Ag4Au5Ga [P-1] by r²SCAN → 4p orbital population per Ga atom (occupied states) 2.5, occupied Ga 4p band centre relative to EF -4.01 eV
Ag2La3Ru [Immm] by r²SCAN → 5d orbital population per La atom (occupied states) 2.1, occupied La 5d band centre relative to EF -1.75 eV, 4f orbital population per La atom (occupied states) 0.2, occupied La 4f band centre relative to EF -1.59 eV, 4d orbital population per Ru atom (occupied states) 7.4, occupied Ru 4d band centre relative to EF -1.90 eV
AuIn4Rh2 [R-3m] by r²SCAN → 4d orbital population per Rh atom (occupied states) 8.5, occupied Rh 4d band centre relative to EF -2.09 eV, 5d orbital population per Au atom (occupied states) 9.6, occupied Au 5d band centre relative to EF -4.69 eV, 5s orbital population per In atom (occupied states) 1.2, occupied In 5s band centre relative to EF -5.60 eV
BaF6Ge [R-3m] by r²SCAN → 5p orbital population per Ba atom (occupied states) 6.0, DOS-weighted average of E − E_VBM over occupied Ba 5p states -8.50 eV, 4s orbital population per Ge atom (occupied states) 0.5, DOS-weighted average of E − E_VBM over occupied Ge 4s states -6.47 eV, 4p orbital population per Ge atom (occupied states) 0.7, DOS-weighted average of E − E_VBM over occupied Ge 4p states -3.79 eV
AgMgRbSe2 [Cmme] by r2SCAN+rVV10 → 4p orbital population per Rb atom (occupied states) 6.0, DOS-weighted average of E − E_VBM over occupied Rb 4p states -10.92 eV, 4d orbital population per Ag atom (occupied states) 9.8, DOS-weighted average of E − E_VBM over occupied Ag 4d states -3.53 eV, 4p orbital population per Se atom (occupied states) 5.2, DOS-weighted average of E − E_VBM over occupied Se 4p states -1.88 eV
CsHg2I8Mn [P-1] by r2SCAN+U+rVV10 → 5p orbital population per Cs atom (occupied states) 6.0, occupied Cs 5p band centre relative to EF -7.56 eV, 5d orbital population per Hg atom (occupied states) 10, occupied Hg 5d band centre relative to EF -6.33 eV, 3d orbital population per Mn atom (occupied states) 5.3, occupied Mn 3d band centre relative to EF -4.01 eV
Ga2Rb2Te3 [C2/m] by r2SCAN+rVV10 → 4p orbital population per Rb atom (occupied states) 6.0, DOS-weighted average of E − E_VBM over occupied Rb 4p states -11.38 eV, 4s orbital population per Ga atom (occupied states) 1.2, DOS-weighted average of E − E_VBM over occupied Ga 4s states -6.34 eV, 4p orbital population per Ga atom (occupied states) 1.9, 5s orbital population per Te atom (occupied states) 1.7
MnO8Pd3 [R-3m] by r²SCAN → 3d orbital population per Mn atom (occupied states) 4.8, DOS-weighted average of E − E_VBM over occupied Mn 3d states -3.06 eV, 4d orbital population per Pd atom (occupied states) 7.9, DOS-weighted average of E − E_VBM over occupied Pd 4d states -3.44 eV, 2p orbital population per O atom (occupied states) 4.7, DOS-weighted average of E − E_VBM over occupied O 2p states -2.97 eV